Calculated properties

We ran transition-state theory on rev-vdW-DF2//r2SCAN+rVV10 on Mo(C6H6)2 adsorbed on a full inhibitor layer of bis(dimethylamino)dimethylsilane (bound by SiMe2(NMe2)2 + H* → SiC4H12N* + C2H7N; 2.1 per nm²), less one molecule per cell, on non-crystalline SiO2 with 4.1 surface OH groups per square nanometer (1.45 nm² surface unit cell, gas-phase pressure of 10 Pa) (remark: not checked against measurements; a structure isn't fully relaxed; one patch of a glass that a learned potential made; the reference layer relaxed to a lower form; the slab has a lower form; with estimated vibrations) and found that its log10(θ) at adsorption-desorption equilibrium for the intact molecule, 250 °C, reactions ignored is -7.1.
When tetrakis(ethylmethylamido)hafnium adsorbed on a full inhibitor layer of acetylacetone (enol) (bound by Hacac → C5H7O2* + ½ H2; 2.7 per nm²) on clean copper (111) surface (1.48 nm² surface unit cell, gas-phase pressure of 10 Pa) is calculated with transition-state theory on optB88-vdW//r2SCAN+rVV10 (remark: not checked against measurements; the inhibitors move aside, over an unknown barrier; with estimated vibrations), the log10(θ) at adsorption-desorption equilibrium for the intact molecule, 250 °C, reactions ignored is -3.1.
We ran transition-state theory on rev-vdW-DF2//r2SCAN+rVV10 on methoxo(methyl)bis(methylcyclopentadienyl)hafnium adsorbed on a full inhibitor layer of aniline (bound by aniline → C6H6N* + ½ H2; 1.9 per nm²) on clean ruthenium (0001) surface (1.57 nm² surface unit cell, gas-phase pressure of 10 Pa) (remark: not checked against measurements; with estimated vibrations) and found that its log10(θ) at adsorption-desorption equilibrium for the intact molecule, 250 °C, reactions ignored is -7.1.
We ran transition-state theory on rev-vdW-DF2//r2SCAN+rVV10 on Mo(CO)6 adsorbed on β-Si3N4(0001) with 6.0 Si-H and 6.0 NH per nm² (1.50 nm² cell, gas at 10 Pa) (remark: not checked against measurements) and found that its log10(θ) at adsorption-desorption equilibrium for the intact molecule, 250 °C, reactions ignored is -9.8.